Calculated properties

Crystal, Space group, Case, Theory, Remark, Result
platinum pernitride (PtN2), "Pa-3, cubic", -, MN15, -, calculated widest gap near the Fermi level 4.211 eV; calculated gap between filled and empty levels 4.211 eV
BaCuBi, "P-6m2, hexagonal", "(11-20) face, film 4.6 angstroms in thickness", HISS, -, electron affinity 2.35 eV
IrPd7, Fm-3m, "neutral Ir vacancy, 32-atom cell, Ir-rich", r²SCAN, -, defect formation energy 1.03 eV
Cu2MoSe4, "I-42m, tetragonal", "neutral Cu vacancy defect (Vac_Cu), supercell size: 35 atoms, reference: pure elements", LDA, -, defect formation energy 1.36 eV
Y6CSe3S2, "C2/m, monoclinic", "(010) face, film 11.6 angstroms in thickness", optB86b-vdW, doubtful: it includes the strain energy of another functional's geometry, surface energy 1.14 J/m2
hafnium tetrachloride (HfCl4), "P2/c, monoclinic", -, rev-vdW-DF2, -, mean electron mass 2.46 m_e
NiAs-type barium oxide, -, "substitutional Gd on the Ba site (Gd_Ba), 1/18 substitution", HSE, doubtful, substitution energy -0.15 eV
MgZnSe2, "Cm, monoclinic", -, r²SCAN, -, lattice constant a 21.45 Å; lattice constant b 4.099 Å; lattice constant c 6.685 Å
full-Heusler Co2MnGa, -, "substitutional Bi on the Co site (Bi_Co), 1/16 substitution", r2SCAN+rVV10, -, substitution energy 2.62 eV
Ba3Zn2Sn2, "C2/m, monoclinic", "substitutional Sr on the Ba site (Sr_Ba) (8-fold site), 1/12 substitution", r²SCAN, -, substitution energy 0.04 eV
Ga2Al5N7, "R3m, rhombohedral", -, MGGAC, -, calculated widest gap near the Fermi level 3.780 eV; calculated gap between filled and empty levels 3.780 eV
Rb2VMnF6, "Fm-3m, cubic", -, N12, -, largest spin moment on one atom 4.418 μB